[r2SCAN-L] ordered Pb2BeS1.5Se1.5 (C2/m): hole conductivity effective mass (directional harmonic mean) = 0.434 mₑ